Calculated properties

Crystal; Space group; Case; Theory; Surface energy per unit area [J m-2]
rhombohedral ScVO₃ (101̄1); No. 148; 8.5 Å film; CHGNet 0.3.0 (machine-learned potential); 1.12